Computed values

- YAl$_7$N$_8$ (No. 8), yttrium-site strontium (Sr$_\text{Y}$): the study of a defect in HSE06 (with r²SCAN's lattice and size correction) E$_C$ − E$_D$ (HSE06) 3.74 eV, acceptor transition level of the defect above the valence band maximum (HSE06) 1.46 eV, depth of the deepest CTL from the closest band edge (HSE06 hybrid functional) 1.46 eV